Simulation summary

Within DFT-PBEsol, Ga4N3P in No. 156 (remark: doubtful: it includes the strain energy of another functional's geometry) is found to have a GaN–GaP mixing energy (P63mc endmembers as reference) of 193.8 meV per atom.